DFT results

MoF6 adsorption on fluorinated β-Ga2O3(010) (2.9 F_t and 8.7 F_br per nm²), intact molecule, surface coverage 0.73 nm^-2
functional: r2SCAN+rVV10
remark: the surface is metastable, as it has a lower form
minimum F-Ga distance between adsorbate F and surface Ga: 1.97 Å
minimum Mo-F distance between adsorbate Mo and surface F: 2.02 Å
largest change in d(Mo–F) from the free to the adsorbed molecule: 0.196 Å

HF/GaSb(110), clean surface, intact molecule, surface coverage 0.63 nm^-2
functional: r2SCAN+rVV10
minimum F-Ga distance between adsorbate F and surface Ga: 2.44 Å
largest change in d(F–H) from the free to the adsorbed molecule: 0.029 Å